Calculated properties

- Pt2Mo-type VNi2, (010) face, 8.8 Å thick film: DFT (PBE) (remark: doubtful: it includes the strain energy of another functional's geometry) specific surface energy 2.87 J m⁻²
- copper chromium disulfide (CuCrS2) (space group #160), (11-20) face, 5.2 Å thick film: DFT (PBEsol) specific surface energy 0.78 J m⁻²
- RuCoSi2 (space group P21), (100) surface, 4.6 Å film: DFT (PBEsol) specific surface energy 2.75 J m⁻²
- Li3Al2GaO6 (space group C2/m), (010) surface, 12.8 Å film: DFT (PBEsol) specific surface energy 2.08 J m⁻²